First-principles data

LDA predicts that F2MnS6 (C2/m, No. 12) has a max. atomic spin moment ms of 4.359 μ_B.

PBEsol predicts that CuO8P2Sr2 (C2/m, No. 12) has a max. atomic spin moment ms of 0.603 μ_B and a median optical transition energy E_med of 10.06 eV.

SCAN gives C14H12CoN2O10 (P-1, No. 2) (pressure: 8 GPa) a max. atomic spin moment ms of 0.000 μ_B.

r2SCAN predicts that Cu2GdO8Y3 (Amm2, No. 38) has a max. atomic spin moment ms of 6.908 μ_B.